1. 4-formula-unit SrTiO₃ perovskite supercell with 1 Hf substituted for Ti, film orientation: (001), biaxial strain: +1%, space group: P1, axes: pseudocubic with a ≤ b, single domain, temperature: 0 K, fixed strain: r2SCAN+rVV10 with PBEsol's Born charges and ε∞ (remark: this method missed its lab check; for one orientation of the dopants; seems to include a switch that may be irreversible; the cell is polar, so this may be a frozen ferroelectric's response; omits the quantum motion that keeps real SrTiO3 non-polar) through-thickness large-signal dielectric constant κ for a ±1 MV/cm field swing 168, out-of-plane polarization change ΔP⊥ under a field of 1 MV/cm applied in the stiffer sense 4.29 μC/cm², capacitive energy density at 1 MV/cm (E ⊥ film plane, stiffer bias direction) 2.09 J/cm³
2. CaHfO₃ (perovskite), film with +2% equibiaxial strain in the (001) plane, P21/m symmetry, axes apc ≤ bpc, monodomain, cell fully clamped, 0 K: DFT-LDA (remark: not checked against measurements) through-thickness large-signal dielectric constant κ for a ±1 MV/cm field swing 22.1, out-of-plane induced polarization at 1 MV/cm 1.87 μC/cm², energy density ∫E dP on charging to 1 MV/cm along the surface normal 0.93 J/cm³
3. RP-phase Sr₅Ti₄O₁₃, (001) film at -2% biaxial strain, space group Ccce, the ideal Ruddlesden-Popper cell's axes a ≤ b, single domain at 0 K and fixed strain: DFT-LDA (remark: the same calculation in r2SCAN+rVV10 missed its lab check) through-thickness large-signal dielectric constant κ for a ±1 MV/cm field swing 61.3, out-of-plane induced polarization at 1 MV/cm 5.34 μC/cm², energy density ∫E dP on charging to 1 MV/cm along the surface normal 2.64 J/cm³
4. anatase TiO2 with 1 Ga for Ti and 1 Cl for O in 8 formula units, lowest arrangement found, stress-free, space group P1, the ideal anatase cell's axes a ≤ b, single domain at 0 K and fixed strain: DFT-LDA (remark: the same calculation in r2SCAN+rVV10 missed its lab check) large-signal permittivity along a over ±1 MV/cm 28.3, electric-field-induced polarisation at 1 MV/cm along the stiffer of the ±a directions 2.40 μC/cm², stored energy density at 1 MV/cm along a (stiffer field polarity) 1.19 J/cm³, change in a-axis polarization from 0 to 1 MV/cm for the field polarity with the larger response 2.44 μC/cm², energy stored per unit volume at 1 MV/cm along a, in the more easily polarised sense 1.22 J/cm³
5. rutile TiO2 with 1 Ca for Ti and 2 interstitial H in 16 formula units, lowest arrangement found, stress-free, space group P1, the ideal rutile cell's axes a ≤ b, single domain at 0 K and fixed strain: DFT (PBEsol) (remark: the same calculation in r2SCAN+rVV10 missed its lab check; the rutile cell can't hold a distortion that may lower it; undoped rutile TiO2 comes out much too soft) effective dielectric constant along the c axis over a ±1 MV/cm field range 190, ΔPc at 1 MV/cm (E ∥ c, stiffer sense) 14.86 μC/cm², charged energy density at 1 MV/cm along c, in the less polarisable sense 7.04 J/cm³, induced polarization P_ind at E = 1 MV/cm (along c, softer polarity) 18.65 μC/cm², U_stored (E = 1 MV/cm, E ∥ c, softer polarity) 9.49 J/cm³
6. TiO₂ with a rutile-type crystal structure, (100) film strained 25% of the way to the lattice of RuO2, space group Pnnm, the ideal rutile cell's axes, single domain at 0 K and fixed strain: DFT-LDA (remark: the same calculation in r2SCAN+rVV10 missed its lab check; functionals disagree on whether it's polar; undoped rutile TiO2 comes out much too soft) through-thickness large-signal dielectric constant κ for a ±1 MV/cm field swing 208, out-of-plane induced polarization at 1 MV/cm 18.29 μC/cm², energy density ∫E dP on charging to 1 MV/cm along the surface normal 8.18 J/cm³
7. anatase polymorph of TiO₂ with 1 O-site vacancy and substitution of 1 Ti by Zn per 12 formula units, clamped single-domain crystal at 0 K, lowest-energy atomic arrangement found, optimized at zero stress, space group Cm, referred to ideal anatase axes a ≤ b: r2SCAN+rVV10 with PBEsol's Born charges and ε∞ (remark: this method missed its lab check) differential permittivity along b averaged over fields from −1 to +1 MV/cm 44.2, P_ind along b (E = 1 MV/cm, stiffer sense) 3.82 μC/cm², stored energy density at 1 MV/cm along the b axis for the stiffer field polarity 1.89 J/cm³, induced polarization along b at 1 MV/cm for the field polarity with the larger response 3.83 μC/cm², stored energy density ∫E dP from 0 to 1 MV/cm along b, on the softer side of the P–E curve 1.93 J/cm³
8. NaCl-type SrO–BaO superlattice with (110) orientation, 3 and 1 cation planes in turn, stress-free, space group Pmmm, pseudocubic axes a ≤ b, single domain at 0 K and fixed strain: DFT-LDA (remark: not checked against measurements) mean out-of-plane relative permittivity over a field sweep of ±1 MV cm⁻¹ 28.1, change in cross-plane polarization from 0 to 1 MV/cm 2.40 μC/cm², energy storage density at 1 MV/cm perpendicular to the layers 1.20 J/cm³
9. TiO₂ with a rutile-type crystal structure, (001) layer, 0% equibiaxial strain, P42/mnm monodomain, rutile aristotype axes a ≤ b, constant-strain conditions at 0 K: DFT-LDA (remark: the same calculation in r2SCAN+rVV10 missed its lab check; undoped rutile TiO2 comes out much too soft) through-thickness large-signal dielectric constant κ for a ±1 MV/cm field swing 272, out-of-plane induced polarization at 1 MV/cm 23.99 μC/cm², energy density ∫E dP on charging to 1 MV/cm along the surface normal 10.85 J/cm³
10. anatase polymorph of TiO₂ with 1 O-site vacancy and substitution of 2 Ti by Ga per 8 formula units, stress-free C2/m cell, most stable atomic arrangement found, axes from the ideal anatase lattice (a ≤ b), evaluated for a single domain at 0 K with strain clamped: r2SCAN+rVV10 with PBEsol's Born charges and ε∞ (remark: this method missed its lab check; the anatase cell is probably only metastable) differential permittivity along b averaged over fields from −1 to +1 MV/cm 24.3, change in polarization along b on applying 1 MV/cm 2.06 μC/cm², energy-storage density W at E = 1 MV/cm (E ∥ b) 1.03 J/cm³
11. periodic stack of TiO₂ and SnO₂ (001) layers sharing one rutile lattice, P-421m, 2:2 cation planes per period, zero-stress geometry, ideal rutile frame with a ≤ b, monodomain, fixed strain, 0 K: DFT-LDA (remark: the same calculation in r2SCAN+rVV10 missed its lab check; undoped rutile TiO2 comes out much too soft) mean out-of-plane relative permittivity over a field sweep of ±1 MV cm⁻¹ 24.8, change in cross-plane polarization from 0 to 1 MV/cm 2.10 μC/cm², energy storage density at 1 MV/cm perpendicular to the layers 1.05 J/cm³
12. rutile TiO₂ supercell (8 formula units) with 1 Hf substituting for Ti, (110) film clamped to the lattice of RuO2, space group P1, the ideal rutile cell's axes a ≤ b, single domain at 0 K and fixed strain: DFT (PBEsol) (remark: the same calculation in r2SCAN+rVV10 missed its lab check; functionals disagree on how polar it is; for one orientation of the dopants; seems to include a switch that may be irreversible; the cell is polar, so this may be a frozen ferroelectric's response; undoped rutile TiO2 comes out much too soft) through-thickness large-signal dielectric constant κ for a ±1 MV/cm field swing 336, out-of-plane polarization change ΔP⊥ under a field of 1 MV/cm applied in the stiffer sense 24.79 μC/cm², capacitive energy density at 1 MV/cm (E ⊥ film plane, stiffer bias direction) 7.74 J/cm³
13. periodic stack of TiO₂ and SnO₂ (100) layers sharing one rutile lattice, 1 and 3 cation planes in turn, stress-free, space group P2, the ideal rutile cell's axes, single domain at 0 K and fixed strain: DFT-LDA (remark: the same calculation in r2SCAN+rVV10 missed its lab check; undoped rutile TiO2 comes out much too soft) mean out-of-plane relative permittivity over a field sweep of ±1 MV cm⁻¹ 15.6, change in cross-plane polarization from 0 to 1 MV/cm 1.29 μC/cm², energy storage density at 1 MV/cm perpendicular to the layers 0.65 J/cm³
14. a (001) superlattice of perovskite SrTiO3 and BaTiO3, 1 and 1 cation planes in turn, stress-free, space group Cm, pseudocubic axes a ≤ b, single domain at 0 K and fixed strain: DFT-LDA (remark: the same calculation in r2SCAN+rVV10 missed its lab check; seems to include a switch that may be irreversible; the cell is polar, so this may be a frozen ferroelectric's response; omits the quantum motion that keeps real SrTiO3 non-polar) mean out-of-plane relative permittivity over a field sweep of ±1 MV cm⁻¹ 233, polarization induced by 1 MV/cm (normal to the layers, in the stiffer sense) 10.48 μC/cm², energy density stored at 1 MV/cm (normal to the layers, in the stiffer sense) 4.17 J/cm³, polarization induced by 1 MV/cm (normal to the layers, in the softer sense) 30.59 μC/cm², energy density stored at 1 MV/cm (normal to the layers, in the softer sense) 5.27 J/cm³
15. RP-phase Sr₂TiO₄, (001) film biaxially strained by 0%, I4/mmm structure, indexed on the parent RP cell with a ≤ b, single domain, clamped at constant strain, 0 K: r2SCAN+rVV10 with PBEsol's Born charges and ε∞ (remark: this method missed its lab check) through-thickness large-signal dielectric constant κ for a ±1 MV/cm field swing 18.9, out-of-plane induced polarization at 1 MV/cm 1.58 μC/cm², energy density ∫E dP on charging to 1 MV/cm along the surface normal 0.79 J/cm³
16. rutile TiO₂ supercell (8 formula units) with 1 S substituting for O, stress-free, space group Cm, the ideal rutile cell's axes a ≤ b, single domain at 0 K and fixed strain: DFT (PBEsol) (remark: the same calculation in r2SCAN+rVV10 missed its lab check; the cell is polar, so this may be a frozen ferroelectric's response; undoped rutile TiO2 comes out much too soft) effective dielectric constant along the c axis over a ±1 MV/cm field range 96.1, change in c-axis polarization from 0 to 1 MV/cm 8.42 μC/cm², volumetric capacitive energy density at 1 MV cm⁻¹ along c 4.22 J/cm³
17. rutile TiO₂ with 2 Ti replaced by Al and 1 oxygen vacancy in a supercell of 8 formula units, lowest arrangement found, (110) film strained 50% of the way to the lattice of IrO2, space group Cm, the ideal rutile cell's axes a ≤ b, single domain at 0 K and fixed strain: DFT (PBEsol) (remark: the same calculation in r2SCAN+rVV10 missed its lab check; the cell is polar, so this may be a frozen ferroelectric's response; undoped rutile TiO2 comes out much too soft) through-thickness large-signal dielectric constant κ for a ±1 MV/cm field swing 31.3, out-of-plane polarization change ΔP⊥ under a field of 1 MV/cm applied in the stiffer sense 2.57 μC/cm², capacitive energy density at 1 MV/cm (E ⊥ film plane, stiffer bias direction) 1.27 J/cm³
18. a (100) superlattice of rutile TiO2 and ZrO2, 2 and 1 cation planes in turn, stress-free, space group Pnn2, the ideal rutile cell's axes, single domain at 0 K and fixed strain: DFT-LDA (remark: the same calculation in r2SCAN+rVV10 missed its lab check; the rutile cell can't hold a distortion that may lower it; the cell is polar, so this may be a frozen ferroelectric's response; undoped rutile TiO2 comes out much too soft) mean out-of-plane relative permittivity over a field sweep of ±1 MV cm⁻¹ 58.5, change in cross-plane polarization from 0 to 1 MV/cm 5.09 μC/cm², energy storage density at 1 MV/cm perpendicular to the layers 2.54 J/cm³
19. anatase TiO2 with 1 Hf for Ti in 8 formula units, (101) film at 0% biaxial strain, space group P-42m, the ideal anatase cell's axes, single domain at 0 K and fixed strain: r2SCAN+rVV10 with PBEsol's Born charges and ε∞ (remark: this method missed its lab check) through-thickness large-signal dielectric constant κ for a ±1 MV/cm field swing 62.4, out-of-plane polarization change ΔP⊥ under a field of 1 MV/cm applied in the stiffer sense 5.31 μC/cm², capacitive energy density at 1 MV/cm (E ⊥ film plane, stiffer bias direction) 2.57 J/cm³
20. In/V co-substituted rutile TiO₂ (1 In and 1 V per 8 f.u., each replacing one Ti), lowest-energy arrangement identified, unstressed, P1, a ≤ b in the ideal rutile setting, single-domain constant-strain response at 0 K: r2SCAN+rVV10 with PBEsol's Born charges and ε∞ (remark: this method missed its lab check; the cell is polar, so this may be a frozen ferroelectric's response; undoped rutile TiO2 comes out much too soft) effective dielectric constant along the c axis over a ±1 MV/cm field range 66.0, ΔPc at 1 MV/cm (E ∥ c, stiffer sense) 5.75 μC/cm², charged energy density at 1 MV/cm along c, in the less polarisable sense 2.86 J/cm³, induced polarization P_ind at E = 1 MV/cm (along c, softer polarity) 5.77 μC/cm², U_stored (E = 1 MV/cm, E ∥ c, softer polarity) 2.88 J/cm³
21. BaZrO₃ (perovskite), film with 0% equibiaxial strain in the (001) plane, C2/m symmetry, axes apc ≤ bpc, monodomain, cell fully clamped, 0 K: DFT-LDA (remark: not checked against measurements; its symmetry isn't settled) through-thickness large-signal dielectric constant κ for a ±1 MV/cm field swing 46.7, out-of-plane induced polarization at 1 MV/cm 4.05 μC/cm², energy density ∫E dP on charging to 1 MV/cm along the surface normal 2.05 J/cm³
22. LaLuO₃ (perovskite), film with +2% equibiaxial strain in the (001) plane, P21/m symmetry, axes apc ≤ bpc, monodomain, cell fully clamped, 0 K: DFT-LDA (remark: not checked against measurements) through-thickness large-signal dielectric constant κ for a ±1 MV/cm field swing 24.9, out-of-plane induced polarization at 1 MV/cm 2.12 μC/cm², energy density ∫E dP on charging to 1 MV/cm along the surface normal 1.06 J/cm³
23. anatase TiO₂ co-doped with 1 Ga substituting for Ti and 1 interstitial H per 8 formula units, stress-free P1 cell, most stable atomic arrangement found, axes from the ideal anatase lattice (a ≤ b), evaluated for a single domain at 0 K with strain clamped: DFT (PBEsol) (remark: the same calculation in r2SCAN+rVV10 missed its lab check) differential permittivity along b averaged over fields from −1 to +1 MV/cm 56.7, P_ind along b (E = 1 MV/cm, stiffer sense) 4.81 μC/cm², stored energy density at 1 MV/cm along the b axis for the stiffer field polarity 2.36 J/cm³, induced polarization along b at 1 MV/cm for the field polarity with the larger response 5.06 μC/cm², stored energy density ∫E dP from 0 to 1 MV/cm along b, on the softer side of the P–E curve 2.53 J/cm³
24. periodic stack of TiO₂ and HfO₂ (110) layers sharing one rutile lattice, 1 and 1 cation planes in turn, stress-free, space group Pm, the ideal rutile cell's axes a ≤ b, single domain at 0 K and fixed strain: DFT (PBEsol) (remark: the same calculation in r2SCAN+rVV10 missed its lab check; the cell is polar, so this may be a frozen ferroelectric's response; undoped rutile TiO2 comes out much too soft) mean out-of-plane relative permittivity over a field sweep of ±1 MV cm⁻¹ 45.6, change in cross-plane polarization from 0 to 1 MV/cm 3.95 μC/cm², energy storage density at 1 MV/cm perpendicular to the layers 1.97 J/cm³
25. perovskite (SrTiO₃)_4 cell with Bi occupying 1 and Na occupying 1 of the Sr positions, lowest-energy configuration found, zero stress, space group Pm, pseudocubic axes a ≤ b ≤ c, single-domain response at 0 K and constant strain: r2SCAN+rVV10 with PBEsol's Born charges and ε∞ (remark: this method missed its lab check; the cell is polar, so this may be a frozen ferroelectric's response; omits the quantum motion that keeps real SrTiO3 non-polar) differential permittivity along b averaged over fields from −1 to +1 MV/cm 71.9, change in polarization along b on applying 1 MV/cm 6.28 μC/cm², energy-storage density W at E = 1 MV/cm (E ∥ b) 3.02 J/cm³
26. TiO₂ with a rutile-type crystal structure, (001) film strained to take up 50% of its lattice mismatch with RhO₂, single-domain P42/mnm phase, ideal rutile frame with a ≤ b, at 0 K and constant strain: DFT-LDA (remark: the same calculation in r2SCAN+rVV10 missed its lab check; undoped rutile TiO2 comes out much too soft) through-thickness large-signal dielectric constant κ for a ±1 MV/cm field swing 219, out-of-plane induced polarization at 1 MV/cm 19.27 μC/cm², energy density ∫E dP on charging to 1 MV/cm along the surface normal 9.10 J/cm³
27. perovskite SrTiO₃ with 2 Nd substituting for Sr and 1 Sr vacancy per 4 formula units, lowest-energy configuration found, relaxed at zero stress, space group Cm, pseudocubic axes a ≤ b ≤ c, single domain, clamped, 0 K: r2SCAN+rVV10 with PBEsol's Born charges and ε∞ (remark: this method missed its lab check; the cell is polar, so this may be a frozen ferroelectric's response; omits the quantum motion that keeps real SrTiO3 non-polar) large-signal permittivity along a over ±1 MV/cm 169, induced polarization along the a axis at E = 1 MV/cm 14.83 μC/cm², energy stored per unit volume at 1 MV/cm in the a direction 5.87 J/cm³
28. anatase TiO₂ co-doped with 2 P on Ti and 2 N on O sites per 8 formula units, stress-free P21 cell, most stable atomic arrangement found, axes from the ideal anatase lattice (a ≤ b), evaluated for a single domain at 0 K with strain clamped: r2SCAN+rVV10 with PBEsol's Born charges and ε∞ (remark: this method missed its lab check) differential permittivity along b averaged over fields from −1 to +1 MV/cm 27.1, P_ind along b (E = 1 MV/cm, stiffer sense) 2.30 μC/cm², stored energy density at 1 MV/cm along the b axis for the stiffer field polarity 1.14 J/cm³, induced polarization along b at 1 MV/cm for the field polarity with the larger response 2.33 μC/cm², stored energy density ∫E dP from 0 to 1 MV/cm along b, on the softer side of the P–E curve 1.16 J/cm³
29. Ga/V co-substituted rutile TiO₂ (1 Ga and 1 V per 8 f.u., each replacing one Ti), lowest-energy arrangement identified, unstressed, P1, a ≤ b in the ideal rutile setting, single-domain constant-strain response at 0 K: DFT (PBEsol) (remark: the same calculation in r2SCAN+rVV10 missed its lab check; the cell is polar, so this may be a frozen ferroelectric's response; undoped rutile TiO2 comes out much too soft) effective dielectric constant along the c axis over a ±1 MV/cm field range 74.5, ΔPc at 1 MV/cm (E ∥ c, stiffer sense) 6.41 μC/cm², charged energy density at 1 MV/cm along c, in the less polarisable sense 3.16 J/cm³, induced polarization P_ind at E = 1 MV/cm (along c, softer polarity) 6.61 μC/cm², U_stored (E = 1 MV/cm, E ∥ c, softer polarity) 3.32 J/cm³
30. oxygen-deficient In-doped rutile TiO₂ (4 Ti-site In and 2 O vacancies in 8 f.u.), lowest arrangement found, stress-free, space group Imma, the ideal rutile cell's axes a ≤ b, single domain at 0 K and fixed strain: DFT-LDA (remark: the same calculation in r2SCAN+rVV10 missed its lab check; the rutile cell is probably only metastable; undoped rutile TiO2 comes out much too soft) effective dielectric constant along the c axis over a ±1 MV/cm field range 24.2, change in c-axis polarization from 0 to 1 MV/cm 2.06 μC/cm², volumetric capacitive energy density at 1 MV cm⁻¹ along c 1.02 J/cm³
31. rutile TiO₂ with 1 La_Ti and 1 H_i per 8-f.u. cell, lowest-energy arrangement identified, unstressed, P1, a ≤ b in the ideal rutile setting, single-domain constant-strain response at 0 K: r2SCAN+rVV10 with PBEsol's Born charges and ε∞ (remark: this method missed its lab check; the rutile cell is partly reconstructed; undoped rutile TiO2 comes out much too soft) effective dielectric constant along the c axis over a ±1 MV/cm field range 54.9, ΔPc at 1 MV/cm (E ∥ c, stiffer sense) 4.47 μC/cm², charged energy density at 1 MV/cm along c, in the less polarisable sense 2.19 J/cm³, induced polarization P_ind at E = 1 MV/cm (along c, softer polarity) 5.08 μC/cm², U_stored (E = 1 MV/cm, E ∥ c, softer polarity) 2.60 J/cm³
32. anatase-phase TiO₂/SiO₂ superlattice with (001) interfaces, 2 and 2 cation planes in turn, stress-free, space group P21/m, the ideal anatase cell's axes a ≤ b, single domain at 0 K and fixed strain: r2SCAN+rVV10 with PBEsol's Born charges and ε∞ (remark: this method missed its lab check) mean out-of-plane relative permittivity over a field sweep of ±1 MV cm⁻¹ 10.6, change in cross-plane polarization from 0 to 1 MV/cm 0.85 μC/cm², energy storage density at 1 MV/cm perpendicular to the layers 0.42 J/cm³